Crystal; Space group; Functional; Volume [Å³/atom]
1T-zirconium(IV) sulfide; -; optB86b-vdW; 22.4
tetragonal BaLa₅Se₈; I4̄, #82; r2SCAN+rVV10; 27.4
orthorhombic CeNi; Cmcm, #63; DFT-r2SCAN; 20.5
triclinic Hf₇Ti₁₆IrO₄₈; P1, #1; DFT-r2SCAN; 11.4
orthorhombic indium titanate; Pnma, #62; r2SCAN+rVV10; 11.8
tetragonal barium tin tetrafluoride; -; rev-vdW-DF2; 17.4
rhombohedral Mo₃N₂; R3̄m, #166; DFT-PBEsol; 11.0
orthorhombic Yb₄Ni₂C₅; Pmm2, #25; DFT-r2SCAN; 13.8